Calculated properties

## am-InGaZnO4, In atom (bonded to 5 O; 3.49 Å from the defect) at interstitial H (charge +1; as a hydroxyl; nearest metals Ga at 2.3 Å, In at 2.7 Å, In at 2.8 Å, Ga at 2.8 Å and In at 3.0 Å)
r2SCAN results
remark: such values missed their lab check, which had only other elements; a learned potential made the glass
¹¹⁵In nuclear quadrupole coupling constant (C_Q): -263 MHz
EFG asymmetry parameter η: 0.61

## SiOCH model surface of methylated a-SiO2 (2.8 Si-CH3/nm², 1.4 OH/nm²), reaction O-H* + IiPr → O* and (IiPr·H)* (IiPr = 1,3-diisopropylimidazol-2-ylidene), supercell area of 1.45 nm²
rev-vdW-DF2//r2SCAN+rVV10 results
remark: not checked against measurements; one patch of a glass that a learned potential made; the slab may have a lower form
energy of the adsorbed products relative to the separated reactants: -1.55 eV